Calculated properties

* monoclinic copper vanadium oxide (CuV2O6) [P21/c, no. 14], (001) facet: r2SCAN (remark: may be polar) surface energy 1.03 J/m²
* monoclinic gadolinium indium bromide (GdInBr6) [C2, no. 5], (11-2) facet: r2SCAN+rVV10 surface energy 0.22 J/m²
* orthorhombic zirconium tantalum oxide (ZrTa2O7) [Pnna, no. 52], H interstitial (H(i)): r2SCAN, against HSE06's band edges defect's donor level, below the conduction-band bottom 0.47 eV, defect's deepest level, from the nearer band edge 0.47 eV, defect's acceptor level, above the valence-band top 4.01 eV, formation energy of interstitial H⁺ at the valence-band top, from H2 gas -2.43 eV
* trigonal terbium zirconium nitride (Tb4Zr2N5) [P-3m1, no. 164], (01-12) facet: r2SCAN surface energy 1.45 J/m²
* Ca2MgSi3 [Pnnm]: PBEsol magnetic moment 0.00 μB per atom
* monoclinic K2PbSnBr2Cl4 [P21/c, no. 14]: r2SCAN+rVV10 density 3.68 g/cm³, energy above competing phases 38 meV/atom, cohesive energy 3.25 eV/atom
* trigonal strontium bismuth oxide (SrBi2O6) [P-31m, no. 162]: HSE06+D3 formation energy -1.38 eV per atom
* BaPdPt2 [R-3m], neutral Pd vacancy: PBEsol change of the net moment by a vacancy 0.00 μB
* orthorhombic magnesium zinc chloride (MgZn2Cl6) [Pmmn, no. 59]: r2SCAN+rVV10 calculated band gap 4.67 eV
* orthorhombic iridium aluminum silicide (Ir19Al17Si25) [Imm2, no. 44], neutral missing Ir atom (v(Ir)), Ir-rich conditions: r2SCAN formation energy 0.23 eV
* B37N35 [Pm]: r2SCANh magnetic moment 0.00 μB per atom
* CeTh3C4 [P4/mmm]: r2SCAN+rVV10 magnetic moment 0.00 μB per atom
* orthorhombic palladium silver selenide (Pd2AgSe) [Cmcm, no. 63]: r2SCAN formation energy -0.09 eV per atom
* Zr2Se [P4/nmm]: r2SCAN energy above competing phases 72 meV/atom, states at Fermi level 0.53 per eV per atom
* monoclinic GeSi5 [C2, no. 5]: QSGW with the vertex band gap by QSGW with the vertex 2.13 eV, least direct gap by QSGW with the vertex 2.57 eV
* trigonal iridium selenide (IrSe2) [P-3m1, no. 164]: r2SCAN density 9.52 g/cm³, energy above competing phases 86 meV/atom, cohesive energy 4.39 eV/atom, states at Fermi level 0.62 per eV per atom